Simulation summary

At the SevenNet-0 (machine-learned potential) level, Ni3FeMn4 (space group Pmmm) (+1% uniaxial strain along [010]) shows an energy relative to the unstrained cell of 0.575 meV/atom and a uniaxial stress, positive in tension of 1.543 GPa.

At the PBEsol level, AlCu2Ag2 (space group Imm2) (-3% uniaxial strain along [100], other dimensions held) (remark: doubtful) shows an energy relative to the unstrained cell of 7.795 meV/atom.

At the vdW-DF3-opt1 level, ordered Zr0.5Hf0.5SeTe (space group P2/m) (+3% uniaxial strain along [100], other dimensions held) shows an energy relative to the unstrained cell of 2.519 meV/atom and a uniaxial stress, positive in tension of 0.935 GPa.

According to r2SCAN, ordered W0.75Mo0.25O3 (space group Pmm2) (-0.5% biaxial strain in the (010) plane) has an energy relative to the unstrained cell of 0.648 meV/atom and a mean in-plane stress, positive in tension of -1.200 GPa.

At the PET-OMAD-S (machine-learned potential) level, InScZnO4 (space group R3m) (-1% biaxial strain in the (0001) plane) shows an energy relative to the unstrained cell of 2.693 meV/atom and a mean in-plane stress, positive in tension of -3.487 GPa.

At the rVV10 level, C10H6Se2 (space group P-1) (+1% biaxial strain in the (001) plane) shows an energy relative to the unstrained cell of 0.153 meV/atom and a mean in-plane stress, positive in tension of 0.276 GPa.

At the PET-MAD-S 1.6 (machine-learned potential) level, BeAg2SnSe4 (space group I-42m) (+2% biaxial strain in the (001) plane, other dimensions held) shows an energy relative to the unstrained cell of 6.453 meV/atom and a mean in-plane stress, positive in tension of 2.013 GPa.

According to PET-OMat-S (machine-learned potential), AuTi4C2As (space group P-6m2) (+1.5% uniaxial strain along [11-20]) has an energy relative to the unstrained cell of 1.476 meV/atom and a uniaxial stress, positive in tension of 2.391 GPa.